Simulation summary

When a surface Hf atom (bonded to 5 O and N, and to Cl of the adsorbate; 1.2 Å below the adsorbate-free surface's top heavy atom) beside reacted SiMe3Cl (split into C3H9Si (on N) and Cl (on Hf)) on aminated m-HfO$_2$(001) (3.8 μ-NH$_2$ nm⁻², 3.8 μ-OH nm⁻²) (surface concentration Γ = 0.95 nm⁻²) is calculated with r2SCAN ΔSCF on r2SCAN+rVV10 geometries (remark: its lab check passed, but had no case like this; the surface is metastable, as it has a lower form; other products may be lower; less sure for a transition metal in a compound), the core-level Hf 4f7/2 binding-energy shift (relative to the substrate's own line) is -0.23 eV, the initial-state part of the Hf 4f7/2 shift (relative to the substrate's own line) is -0.34 eV and the final-state (screening) part of the Hf 4f7/2 shift (relative to the substrate's own line) is 0.11 eV.